We ran LAK on r2SCAN geometries on a Zn atom (neighbours O at 1.91, 1.93, 2.09, 2.14 and 2.35 Å; nearest metal In at 2.96 Å; 2.59 Å from the defect) at interstitial H (charge +1; as a hydroxyl; nearest metals Zn at 2.4 Å, Zn at 2.5 Å, Zn at 2.6 Å, In at 2.7 Å and Zn at 2.9 Å) in InGaZnO4 with an amorphous structure (remark: such values missed their lab check; a learned potential made the glass; includes a lasting rearrangement of the glass; the sign means little, as η is near 1) and found that its quadrupole coupling C_Q of ⁶⁷Zn is 16.0 MHz and its field-gradient asymmetry η is 0.93.